DFT results

r²SCAN run on Rh4Fe [R-3m], at 8 GPa finished: calculated energy band gap = 0.00 eV
LDA run on FeCo2Ni [I-4m2], -1.6% biaxial strain in the (001) plane finished: net magnetization = 1.48 μB/atom
r²SCAN run on In5Ga2As2Sb5 [R3m] finished: E_form = -0.26 eV/atom
LDA run on POF [P21], +3.6% uniaxial strain along [001], other dimensions held finished: CBM effective mass = 1.43 m₀
LDA run on CdSe [P63/mmc], started as NiAs type finished: E_form = -0.47 eV/atom; vs experiment: CdSe (α, P63mc): formation enthalpy = -136.4 kJ/mol (298.15 K, emf)
HSE06+D3 run on C2Br6Zn [P21/c], at 2 GPa finished: calculated energy band gap = 3.40 eV
r²SCAN run on Ga3AlBN5 [R3m] finished: E_form = -0.74 eV/atom
MACE-MPA-0 (machine-learned potential) run on Sc4SbTe3 [Pmm2] finished: minimum optical phonon frequency ω_min at the Γ point (imaginary modes negative) = 42.14 1/cm